CoTi (#123) by RPBE (remark: doubtful: the cell and its end members may not have kept one structure) → enthalpy of mixing ΔH_mix with respect to pure Fm-3m titanium and Fm-3m cobalt -421.1 meV/atom